At the rVV10 level, C4Si2TaW (P3m1, no. 156) (remark: doubtful: it includes the strain energy of another functional's geometry) shows a formation energy from the elements of 0.13 eV/atom.
According to PBEsol, CuMoRu (I4mm, no. 107) has a formation energy from the elements of 0.16 eV/atom.